We ran r2SCAN on SrMgSe2 (space group P4/mmm) and found that its harmonic mean of the directional hole effective masses is 0.374 m_e. We ran revTPSS on a chalcopyrite MgSnP2(110) slab (film 8.4 angstroms in thickness) (remark: doubtful: it includes the strain energy of another functional's geometry) and found that its surface formation energy is 0.69 J m-2.